Calculated properties

DFT (r2SCAN) gives V2Ir intermetallic (I4/mmm) an elastic tensor component C13 of 180.0 GPa, an elastic tensor component C33 of 421.3 GPa, an elastic tensor component C44 of 103.3 GPa, an isotropic Poisson ratio (VRH) of 0.334, a polycrystalline longitudinal elastic wave velocity vl of 5.681 km/s and a speed of sound (shear waves, polycrystal) of 2.837 km/s.
optPBE-vdW gives La2SnBr2 (R-3m) an elastic tensor component C13 of 11.67 GPa, an elastic tensor component C33 of 22.16 GPa, an elastic tensor component C44 of 7.95 GPa and an isotropic Poisson ratio (VRH) of 0.272.
DFT (PBEsol) gives MgNi6Ga intermetallic (P4/mmm) an elastic tensor component C13 of 150.4 GPa, an elastic tensor component C33 of 232.5 GPa, an elastic tensor component C44 of 124.2 GPa, a largest on-site spin moment of 0.375 μB, an isotropic Poisson ratio (VRH) of 0.303 and a polycrystalline longitudinal elastic wave velocity vl of 5.878 km/s.
DFT (PBEsol) predicts that mercury zinc selenide (HgZn6Se7) (R3m) has an elastic tensor component C13 of 39.33 GPa, an elastic tensor component C33 of 114.5 GPa, an elastic tensor component C44 of 22.46 GPa, an isotropic Poisson ratio (VRH) of 0.319, a polycrystalline longitudinal elastic wave velocity vl of 4.058 km/s and a speed of sound (shear waves, polycrystal) of 2.093 km/s.
DFT (PBEsol) predicts that AuScO2 (R-3m) (on the lattice of AgScO2) has an elastic tensor component C13 of 112.4 GPa, an elastic tensor component C33 of 379.5 GPa, an elastic tensor component C44 of 21.69 GPa, an isotropic Poisson ratio (VRH) of 0.359, a polycrystalline longitudinal elastic wave velocity vl of 5.013 km/s and a speed of sound (shear waves, polycrystal) of 2.353 km/s.
optB88-vdW gives AuPb intermetallic (P6_3/mmc) (on the lattice of AuSn) an elastic tensor component C13 of 76.40 GPa, an elastic tensor component C33 of 130.6 GPa, an elastic tensor component C44 of 34.00 GPa and an isotropic Poisson ratio (VRH) of 0.411.
hybrid DFT (HSE06) gives magnesium sodium tin sulfide (MgNa2SnS4) (I-4) (remark: doubtful: it relaxed to a cell whose proportions differ from the given one's by over 8%) an elastic tensor component C13 of 29.07 GPa, an elastic tensor component C33 of 27.06 GPa, an elastic tensor component C44 of 18.59 GPa, an isotropic Poisson ratio (VRH) of 0.347, a polycrystalline longitudinal elastic wave velocity vl of 4.184 km/s and a speed of sound (shear waves, polycrystal) of 2.025 km/s.
DFT (PBEsol) gives magnesium beryllium zinc oxide (MgBeZn2O4) (I-42m) an elastic tensor component C13 of 134.1 GPa, an elastic tensor component C33 of 181.5 GPa, an elastic tensor component C44 of 91.48 GPa, an isotropic Poisson ratio (VRH) of 0.332, a polycrystalline longitudinal elastic wave velocity vl of 7.106 km/s and a speed of sound (shear waves, polycrystal) of 3.560 km/s.
DFT (PBEsol) predicts that PtCu2Al (P4/mmm) has an elastic tensor component C13 of 146.0 GPa, an elastic tensor component C33 of 237.3 GPa, an elastic tensor component C44 of 85.80 GPa, an isotropic Poisson ratio (VRH) of 0.342, a polycrystalline longitudinal elastic wave velocity vl of 4.908 km/s and a speed of sound (shear waves, polycrystal) of 2.406 km/s.
DFT (PBEsol) gives Zn2Cd2SeTe3 (P-4m2) an elastic tensor component C13 of 40.85 GPa, an elastic tensor component C33 of 63.09 GPa, an elastic tensor component C44 of 23.35 GPa, a median optical transition energy of 4.265 eV, an isotropic Poisson ratio (VRH) of 0.335 and a polycrystalline longitudinal elastic wave velocity vl of 3.534 km/s.
r2SCAN+D3(BJ) gives hafnium titanium sulfide (Hf3TiS8) (R-3m) an elastic tensor component C13 of 9.81 GPa, an elastic tensor component C33 of 36.99 GPa, an elastic tensor component C44 of 4.50 GPa and an isotropic Poisson ratio (VRH) of 0.270.
hybrid DFT (HSE06) gives lanthanum zirconium niobium oxide (LaZrNbO6) (P-31c) (on the lattice of LaTiNbO6) an elastic tensor component C13 of 136.2 GPa, an elastic tensor component C33 of 197.7 GPa, an elastic tensor component C44 of 68.08 GPa, an isotropic Poisson ratio (VRH) of 0.363, a polycrystalline longitudinal elastic wave velocity vl of 6.783 km/s and a speed of sound (shear waves, polycrystal) of 3.149 km/s.
DFT (r2SCAN) gives Be2CuScTe4 (I-42m) an elastic tensor component C13 of 45.27 GPa, an elastic tensor component C33 of 87.99 GPa, an elastic tensor component C44 of 21.32 GPa, an isotropic Poisson ratio (VRH) of 0.338, a polycrystalline longitudinal elastic wave velocity vl of 3.981 km/s and a speed of sound (shear waves, polycrystal) of 1.968 km/s.
vdW-DF3-opt1 gives yttrium iridium phosphide (YIrP) (P-6m2) an elastic tensor component C13 of 99.75 GPa, an elastic tensor component C33 of 141.5 GPa, an elastic tensor component C44 of 55.80 GPa, an isotropic Poisson ratio (VRH) of 0.344, a polycrystalline longitudinal elastic wave velocity vl of 4.755 km/s and a speed of sound (shear waves, polycrystal) of 2.318 km/s.
DFT (PBEsol) gives Gd3Co2Zn intermetallic (P4/mmm) (remark: doubtful) an elastic tensor component C13 of 53.64 GPa, an elastic tensor component C33 of 114.6 GPa, an elastic tensor component C44 of 28.74 GPa, a largest on-site spin moment of 7.099 μB, an isotropic Poisson ratio (VRH) of 0.315 and a polycrystalline longitudinal elastic wave velocity vl of 3.606 km/s.
DFT (r2SCAN) gives Lu2CN2O2 (P-3m1) an elastic tensor component C13 of 98.74 GPa, an elastic tensor component C33 of 272.7 GPa, an elastic tensor component C44 of 4.57 GPa and an isotropic Poisson ratio (VRH) of 0.424.
DFT (r2SCAN) predicts that ZnCdSr2O2Se2 (P3m1) (on the lattice of Sr2CdZnO2S2) has an elastic tensor component C13 of 62.07 GPa, an elastic tensor component C33 of 101.3 GPa, an elastic tensor component C44 of 33.37 GPa, an isotropic Poisson ratio (VRH) of 0.341, a polycrystalline longitudinal elastic wave velocity vl of 4.694 km/s and a speed of sound (shear waves, polycrystal) of 2.307 km/s.
rVV10 gives LaVMnP2 (I-4m2) (remark: doubtful) an elastic tensor component C13 of 75.40 GPa, an elastic tensor component C33 of 125.7 GPa, an elastic tensor component C44 of 40.66 GPa, a largest on-site spin moment of 2.082 μB, a magnetocrystalline anisotropy K per atom (K > 0 for an easy axis) of 0.042 meV atom⁻¹ and a K_MCA (> 0 for an easy axis) of 0.382 MJ/m³.
DFT (PBEsol) gives cadmium zirconium nitride (CdZrN2) (P3m1) an elastic tensor component C13 of 99.43 GPa, an elastic tensor component C33 of 323.6 GPa, an elastic tensor component C44 of 23.95 GPa, an isotropic Poisson ratio (VRH) of 0.351, a polycrystalline longitudinal elastic wave velocity vl of 5.992 km/s and a speed of sound (shear waves, polycrystal) of 2.874 km/s.
DFT (r2SCAN) gives sodium indium bismuth bromide (Na2InBiBr6) (R3) an elastic tensor component C13 of 13.67 GPa, an elastic tensor component C33 of 22.53 GPa, an elastic tensor component C44 of 7.19 GPa, an isotropic Poisson ratio (VRH) of 0.358, a polycrystalline longitudinal elastic wave velocity vl of 2.414 km/s and a speed of sound (shear waves, polycrystal) of 1.135 km/s.
AM05 gives cesium potassium iodide (CsK2I3) (P-3m1) an elastic tensor component C13 of 6.92 GPa, an elastic tensor component C33 of 13.67 GPa, an elastic tensor component C44 of 6.96 GPa, an isotropic Poisson ratio (VRH) of 0.273, a polycrystalline longitudinal elastic wave velocity vl of 2.178 km/s and a speed of sound (shear waves, polycrystal) of 1.217 km/s.
DFT (r2SCAN) predicts that Ir2CoNiAl4 intermetallic (P4mm) has an elastic tensor component C13 of 145.4 GPa, an elastic tensor component C33 of 304.5 GPa, an elastic tensor component C44 of 140.8 GPa, a largest on-site spin moment of 0.901 μB, an isotropic Poisson ratio (VRH) of 0.255 and a polycrystalline longitudinal elastic wave velocity vl of 6.066 km/s.
DFT (PBEsol) predicts that RuPt6Ni intermetallic (P4/mmm) has an elastic tensor component C13 of 232.9 GPa, an elastic tensor component C33 of 387.8 GPa, an elastic tensor component C44 of 128.0 GPa, a largest on-site spin moment of 0.463 μB, an isotropic Poisson ratio (VRH) of 0.338 and a polycrystalline longitudinal elastic wave velocity vl of 4.685 km/s.
DFT (PBEsol) gives vanadium sulfide (VS) (I4_1md) an elastic tensor component C13 of 110.9 GPa, an elastic tensor component C33 of 295.7 GPa, an elastic tensor component C44 of 112.4 GPa, an isotropic Poisson ratio (VRH) of 0.238, a polycrystalline longitudinal elastic wave velocity vl of 8.032 km/s and a speed of sound (shear waves, polycrystal) of 4.710 km/s.
DFT (PBEsol) gives Mg3STe2 (P3m1) an elastic tensor component C13 of 29.96 GPa, an elastic tensor component C33 of 62.06 GPa, an elastic tensor component C44 of 10.46 GPa, an isotropic Poisson ratio (VRH) of 0.362, a polycrystalline longitudinal elastic wave velocity vl of 4.100 km/s and a speed of sound (shear waves, polycrystal) of 1.904 km/s.
N12 predicts that InZnPSe (R3m) has an elastic tensor component C13 of 36.14 GPa, an elastic tensor component C33 of 122.7 GPa, an elastic tensor component C44 of 26.80 GPa, an isotropic Poisson ratio (VRH) of 0.291, a polycrystalline longitudinal elastic wave velocity vl of 4.614 km/s and a speed of sound (shear waves, polycrystal) of 2.504 km/s.
DFT (r2SCAN) gives Al2PAs (R-3m) an elastic tensor component C13 of 33.07 GPa, an elastic tensor component C33 of 169.1 GPa, an elastic tensor component C44 of 36.98 GPa, an isotropic Poisson ratio (VRH) of 0.252, a calculated Vickers hardness (empirical relation) of 6.708 GPa and a polycrystalline longitudinal elastic wave velocity vl of 6.723 km/s.
DFT (LDA) gives palladium sulfide (PdS) (P6_3/mmc) an elastic tensor component C13 of 137.1 GPa, an elastic tensor component C33 of 243.6 GPa, an elastic tensor component C44 of 9.86 GPa and an isotropic Poisson ratio (VRH) of 0.472.
DFT (r2SCAN) gives BiTlSeTe (P-6m2) an elastic tensor component C13 of 24.36 GPa, an elastic tensor component C33 of 53.37 GPa, an elastic tensor component C44 of 19.26 GPa, an isotropic Poisson ratio (VRH) of 0.291, a polycrystalline longitudinal elastic wave velocity vl of 2.737 km/s and a speed of sound (shear waves, polycrystal) of 1.487 km/s.
DFT (r2SCAN) gives Cs2TeO4 (I4/mmm) an elastic tensor component C13 of 22.41 GPa, an elastic tensor component C33 of 36.15 GPa, an elastic tensor component C44 of 19.38 GPa, an isotropic Poisson ratio (VRH) of 0.202, a polycrystalline longitudinal elastic wave velocity vl of 3.836 km/s and a speed of sound (shear waves, polycrystal) of 2.343 km/s.
rVV10 predicts that SnAt2 (R-3m) has an elastic tensor component C13 of 13.12 GPa, an elastic tensor component C33 of 26.90 GPa, an elastic tensor component C44 of 7.75 GPa and an isotropic Poisson ratio (VRH) of 0.317.
DFT (r2SCAN) predicts that HfNi7 intermetallic (P-6m2) has an elastic tensor component C13 of 144.7 GPa, an elastic tensor component C33 of 317.8 GPa, an elastic tensor component C44 of 56.33 GPa, a largest on-site spin moment of 0.733 μB, an isotropic Poisson ratio (VRH) of 0.358 and a polycrystalline longitudinal elastic wave velocity vl of 5.189 km/s.